Computed values

Task: estimate the PBE0-D3(BJ) on r²SCAN+rVV10 geometries result for the reaction In-O + NH3 → In-NH2 + H-O of one molecule with one In-O bond in amorphous InGaZnO4 (at one 2.19 Å bond picked as typical, with the attacked In bonded to 6 O, and the leaving O to 4 In at angles of 108°, 112° and 139° to the bond) (remark: barely checked against measurements; a learned potential made the glass; probably about 0.2 eV too low, to judge by coupled cluster on molecules; the search is unsure in glasses with a metal; the attacked bond doesn't fully break).
Answer: barrier height ΔE‡ relative to the infinitely separated molecule and glass 2.12 eV and activation energy relative to the molecule's lowest-energy state next to the bond 0.98 eV

Q: What does HSE give for Ge on Zr's site next to N on O's site in monoclinic ZrO2 (P21/c) (in its lowest form at each charge) (remark: not checked against measurements)?
A: The algebraically smallest eigenvalue of Pij, the elastic dipole tensor, in the +3 charge state with EF at the valence-band edge (positive if the crystal expands) is -0.7 eV, the intermediate principal component of the defect elastic dipole in charge state +3, Fermi energy at the valence-band maximum, positive for a defect that expands the host is 4.2 eV and the largest eigenvalue of the defect force-dipole tensor at charge +3, with the Fermi level at the valence band edge (positive when the defect expands the lattice) is 7.8 eV.

Q: What does r²SCAN+rVV10 give for a lone Ni adatom on pristine Si(100) (asymmetric dimers, p(2×2) periodicity) (remark: this method missed its lab check on metal adatoms; probably depends on the cell's size; one such structure, met by chance)?
A: The free-atom-referenced adsorption energy once the atom has entered or restructured the surface is -5.347 eV.

Task: estimate the DFT-LDA result for Hf0.5Zr0.5O2 (polar orthorhombic, Pca2_1) co-doped with La on 6.25% and Ce on 3.12% of cation sites, with charge-compensating vacancies on 1.56% of the O sublattice (at zero stress, one Zr15Hf14La2CeO63 SQS realization, spatially uniform switching, roles of polar and spacer layers exchanged) (remark: the same calculation in r2SCAN+rVV10 missed its lab check; real films switch at far lower fields).
Answer: intrinsic Ec from the steepest slope of the path (forward) 8.2 MV/cm and ideal coercive field from the steepest point of the switching energy profile, backward 6.5 MV/cm

Task: estimate the r²SCAN result for 4H-SiC (P63mc) with Pb on 2.78% of the C sites (1.3×10²¹ cm⁻³) (periodic array of neutral dopants, site beside 4 Si (hexagonal), at the undoped r2SCAN lattice, site symmetry 3m, no spin-orbit coupling) (remark: not checked against measurements; another form is close in energy, and other methods may prefer it).
Answer: calculated mean energy of the third-lowest impurity band in the gap (above the valence band edge) 1.46 eV, calculated bottom of the third-lowest impurity band in the gap (above the valence band edge) 1.07 eV, calculated top of the third-lowest impurity band in the gap (above the valence band edge) 1.77 eV, filling of the third-lowest impurity band in the gap 100 %, share on Pb of the third-lowest impurity band in the gap 32 % and share on Pb's neighbors of the third-lowest impurity band in the gap 21 %

Task: estimate the r²SCAN+rVV10 result for fluorinated anatase TiO2(101) with 5.2 terminal and 5.2 bridging F per nm², after replacement of 5.2 O per nm² by 2 F each (surface area of 1.16 nm² per cell) (remark: a rebuilt layer, which a real surface needn't reach; from a provisional projection).
Answer: mean ICOHP per F–Ti bond, added F with 2 Ti neighbours -3.21 eV and ICOBI_avg (F–Ti) for added F with 2 F–Ti bonds 0.39

Task: estimate the HSE06 on r²SCAN geometries result for a Zn atom (bonded to 4 O; 3.64 Å from the defect) at an O vacancy (charge +2; the missing O was bonded to 1 Ga and 2 Zn; nearest metals Zn at 2.0 Å, Zn at 2.7 Å, Ga at 2.7 Å, Zn at 2.8 Å and Zn at 3.0 Å) in amorphous Ga-Zn oxide (Ga:Zn = 1:5) (remark: such values missed their lab check; a learned potential made the glass; includes a lasting rearrangement of the glass; the sign means little, as η is near 1).
Answer: QCC C_Q for Zn-67 -12.2 MHz

Q: What does harmonic transition-state theory on rev-vdW-DF2 give for the elementary step RhCl(CO)2* → RhCl(CO)* + CO* on Rh(211) at an H precoverage of 11.2 nm⁻² (in-plane cell area 1.07 nm²) (remark: this method missed its lab check on clean surfaces' barriers; the barrier may be too high, as the path starts above the reactants' lowest state; any barrier to entering the layer is left out; may be too fast, as any rise to the separated fragments isn't counted)?
A: The log10 of the unblocked reaction probability per gas-surface encounter at 300 °C (no blocking by the layer) is 0.0.

Task: estimate the DD-PBE0 on r²SCAN geometries result for an extra In atom in amorphous LaAlO3 (charge +3, Fermi level at mid-gap, mean over cells' lowest sites) (remark: not checked against measurements; a learned potential made the glass).
Answer: E_sol vs. isolated In atom -1.96 eV

Q: What does r²SCAN give for the V_In–Sn_In pair in bixbyite indium sesquioxide (Ia-3) (In sites with 6 O ligands, mean bond length 2.18 Å, and 6 O ligands, mean bond length 2.19 Å, net spin moment 2 μB when the charge is +2 and 1 μB when it is +1) (remark: one charge would lose its carrier to a band; the host also self-traps holes; such barriers missed their lab check, and real ones can be far lower)?
A: The classical activation energy for hole capture at charge +1, from the CC diagram is 0.15 eV.

Q: What does LAK on r²SCAN geometries give for InN (space group P63mc) doped with 2.0×10²¹ cm⁻³ Ge (6.25% of the In sublattice) (neutral dopants in a periodic supercell, undoped r2SCAN lattice parameters, without SOC) (remark: not checked against measurements)?
A: The number of free electrons per dopant atom is 1.

Q: What does r²SCAN ΔSCF on HSE06 geometries give for an O atom (bonded to 1 S at 1.61 Å and 2 Ga at 1.96 to 2.05 Å; bonded to the added S; 2.5 Å into the amorphous InGaZnO4 from the interface) at an O vacancy with added S (charge +6; 2.3 Å into the amorphous InGaZnO4 from the interface) in a stack of amorphous Al2O3 on amorphous InGaZnO4 (remark: atoms' shifts narrowly missed their lab check; one small model of the interface; includes a wider rearrangement of the stack; an unsure alignment; atoms move off their sites; the passivant doesn't stay bonded at the defect)?
A: The O 1s BE shift (reference: mean peak position inside the amorphous InGaZnO4, defect absent) is 3.52 eV.

Q: What does DD-r²SCAN give for C on O's site next to a vacancy of O in beta-Ga2O3 (C2/m) (on the O site with 3 Ga neighbours at a mean 1.91 Å and the O site with 4 Ga neighbours at a mean 2.01 Å, net spin 1 μB at charge +1 and 0 μB at charge 0, in a metastable form at charge 0) (remark: one charge is never the lowest (negative U); such values missed their lab check)?
A: The vertical photoionization energy for electron emission from charge state 0 is 2.31 eV.

Q: What does harmonic transition-state theory on RPBE//rev-vdW-DF2 give for N2O* → NO* + N* on Pt(111) (remark: an earlier saddle may be higher; the reactant is unbound in this method, so this means little)?
A: The decadic logarithm of the forward rate coefficient in s⁻¹ at 200 °C is 5.4, the decadic logarithm of the forward rate coefficient in s⁻¹ at 300 °C is 6.4 and the decadic logarithm of the forward rate coefficient in s⁻¹ at 400 °C is 7.2.

Q: What does LAK on r²SCAN geometries give for an O atom (bonded to 1 Ga and 3 Zn; 3.04 Å from the defect) at an O vacancy (charge 0; the missing O was bonded to 1 Ga and 2 Zn; nearest metals Zn at 1.4 Å, Ga at 1.7 Å, Zn at 1.9 Å, Ga at 3.1 Å and Ga at 3.4 Å) in amorphous Ga-Zn oxide (Ga:Zn = 1:1) (remark: such values missed their lab check; a learned potential made the glass)?
A: The ¹⁷O C_Q is 2.76 MHz.

Task: estimate the PBE0-D3(BJ)/SMD//B3LYP-D4 result for the aqueous Sn(OH)F2-OSn(OH)3 + OH⁻ reaction (Sn–O cleavage, SnO2 cluster model) (hydrolysis reaction, 3 additional explicit waters, etchant concentration 1 mol/L) (remark: this method missed its lab check; includes the metal's uptake of water; the metal may hold too few waters; forms with a further bridge, which can be much lower, were left out).
Answer: Gibbs energy change ΔG for forming the prereaction complex from the separated reactants at 25 °C -190.2 kJ/mol, G(TS) − ΣG(isolated reactants) for Sn–O bond cleavage at 25 °C -138.8 kJ/mol and relative Gibbs energy of the post-reaction complex (25 °C, separated reactants as zero) -153.8 kJ/mol

Q: What does PBEsol on HSE06 geometries give for Co on C's site in C (Fd-3m) (charge -1, spin 1, about C3v symmetry, nucleus: Co with 4 C at 1.76 Å, part of the defect and with the most spin)?
A: The local spin population from Voronoi analysis is 1.010 electrons.

Task: estimate the HSE06 on r²SCAN geometries result for Ni on In's site at the In core of the Lomer edge dislocation in indium(III) phosphide (F-43m) (Burgers vector 1/2⟨110⟩, line along ⟨110⟩, glide plane (001), core structure: 5/7 ring, one defect per 16.7 Å of line) (remark: the same calculation in r2SCAN missed its lab check in Si; may be much too strong, as the cell's other dislocations add to the shear; includes the potential of a charged line, which depends on the cell; the crystal between the cell's cores is strongly sheared).
Answer: dislocation binding energy with the Fermi level at the middle of the band gap, positive if attractive, defect charge -1 in the bulk and +1 at the dislocation core 0.54 eV and Eb to the dislocation (q = -1, Eb > 0 attractive) 0.22 eV

Task: estimate the HSE result for Ge_Y in cubic yttrium(III) oxide (Ia-3) (charge 0, spin 1/2, on the Y site with 6 O at a mean 2.28 Å, about C3 symmetry, nucleus: Ge with 3 O at 1.89 Å, part of the defect and with the most spin) (remark: this charge is never the stable one; the isotropic part lacks core polarization).
Answer: ⁷³Ge hyperfine principal value A1 (ordered by increasing magnitude) -937 MHz, intermediate-magnitude principal value of the ⁷³Ge hyperfine tensor -937 MHz and largest-magnitude principal value of the ⁷³Ge hyperfine tensor -980 MHz

Q: What does PBEsol on rescaled r²SCAN geometries give for O trapped at a vacancy of V in V2N (P-31m) (remark: not checked against measurements)?
A: The log10 of the vacancy concentration per host atom required to trap 50% of the O at 100 °C is -14.4, the log10 of the vacancy concentration per host atom required to trap 50% of the O at 400 °C is -8.1 and the log10 of the vacancy concentration per host atom required to trap 50% of the O at 800 °C is -5.2.

Q: What does r²SCAN give for H interstitial in amorphous In-Ge-O (In:Ge = 5:1) (N = 155 atoms, sample 3) (remark: a learned potential made the glass; the activation energy is too high, to judge by measurements on In-Ga-Zn oxides)?
A: The effective long-range hopping barrier with the deepest site as energy zero, charge +1 is 1.18 eV.

Task: estimate the r²SCAN result for N trapped at a vacancy of C in titanium monocarbide (Fm-3m) (N at a site neighboring 6 Ti) (remark: rough, from a coarse k-mesh).
Answer: defect relaxation volume -1.7 Å^3

Task: estimate the BEEF-vdW on rescaled rev-vdW-DF2 geometries result for a subsurface F interstitial in CoSi(100) (Co/Si termination) (least strongly bound atom of the F adlayer (5.1 nm⁻², 4 per cell), lowest-energy site at a depth of up to 2.15 Å, other adatoms remaining on the surface) (remark: the same calculation in rev-vdW-DF2 missed its lab check on pure metals).
Answer: E_rel with respect to F_ads 4.76 eV

Task: estimate the r²SCAN+rVV10 result for zinc blende ZnO co-doped with 8.33% Na and 8.33% Ga on the cation sites (no applied stress, one SQS realization with cell contents Zn40Na4Ga4O48) (remark: not checked against measurements).
Answer: a 4.565 Å

Q: What does r²SCAN+rVV10 give for the reaction Mg* + 2 F* + 2 NMe3(g) → Mg vacancy + MgF2(NMe3)2(g) at a top Mg atom (originally bonded to 5 F) on MgF2(110) (surface area of 1.58 nm² per cell) (remark: not checked against measurements)?
A: The overall reaction energy per atom removed is 3.63 eV.

Task: estimate the optB88-vdW//rev-vdW-DF2 result for COOH adsorbed on Mo(321) precovered with 3.0 (CH3)3CN per nm² (1.67 nm² cell) (remark: the same calculation in rev-vdW-DF2 missed its lab check on clean surfaces; the layer rearranges into a lower form than its reference; the search may have missed a lower arrangement of the layer; the clean surface's cell may differ in width).
Answer: coverage-induced change in adsorption energy from the clean surface (positive if weaker) 0.28 eV

Q: What does HSE give for Sb_Se in α-bismuth triselenide (6c Wyckoff site, 3 Bi neighbors at an average of 2.85 Å, chemical potentials referenced to the elemental phases (Δμi = 0)) (remark: an unsure finite-size correction; not checked against measurements)?
A: The defect formation energy at the valence band maximum (q = +5) is -0.18 eV.

Q: What does ωB97M-V/SMD//B3LYP-D4 give for the aqueous cleavage of the Si-C bond of Si(OH)2F-CH2SiH3 (a cluster model of SiC or SiCO) by HF with H3O⁺ (reactants plus 3 explicit H2O, preformed etchant complex conc. 1 M, associative mechanism) (remark: this method missed its lab check)?
A: The relative electronic energy of the pre-reactive complex (separated reactants set to zero) is -37.2 kJ/mol, the electronic energy ΔE of transition state 1 (hydrogen transfer and Si–F bond formation) referenced to the free reactants is -11.4 kJ/mol, the ΔE_elec of the intermediate (adduct) vs. separated reactants is -40.0 kJ/mol, the electronic energy of TS2 (Si-C bond cleavage and H transfer) relative to the separated reactants is 76.5 kJ/mol and the ΔEel(separated reactants → product complex) is -137.6 kJ/mol.

Task: estimate the ωB97M-V/C-PCM//B3LYP-D4 result for the Si(OH)2F-NHSiH3 + NH4⁺/HF2⁻ reaction in water (Si–N cleavage, silicon nitride cluster model) (reactants plus 3 explicit H2O, preformed etchant complex conc. 1 M, associative mechanism) (remark: this method missed its lab check; the change with temperature is unreliable; ωB97M-V's Si-N barriers are far below those from measured etch rates).
Answer: log10 of the per-bond transition state theory rate in s⁻¹ at 80 °C with 1 M preformed etchant complex 3.5

Task: estimate the GGA-PBEsol result for wurtzite AlN:O with 6.25% anion-site substitution and 2.08% of cation sites vacant for charge compensation ((0001) film at +2% biaxial strain, Al47N45O3 cell, uniform polarization reversal through the layered hexagonal structure) (remark: the same calculation in r2SCAN+rVV10 missed its lab check; real films switch at far lower fields).
Answer: intrinsic Ec from the steepest slope of the path (forward) 25.4 MV/cm and ideal coercive field from the steepest point of the switching energy profile, backward 25.4 MV/cm

Task: estimate the PBE0-D3(BJ)//ωB97X-D3(BJ) result for the gas-phase ligand exchange Ti(C2H5)F3 + Zn(C2H5)2 → Ti(C2H5)2F2 + Zn(C2H5)F (remark: not checked against measurements).
Answer: ΔrH(298 K) 90.2 kJ/mol

Task: estimate the PBE0-D3(BJ) on r²SCAN+rVV10 geometries result for the reaction Sn-O + H2 → Sn-H + H-O of one molecule with one Sn-O bond in ZnSnO3 in the amorphous state (at a representative 2.09 Å Sn–O bond, with the attacked Sn coordinated by 6 O, and the leaving O by 2 Sn and 1 Zn at 98° and 108° to that bond) (remark: a learned potential made the glass).
Answer: calculated zone-center band gap of the bare supercell before adding the molecule 3.16 eV and calculated HOMO–LUMO gap of the reactant-complex cell at Γ 3.17 eV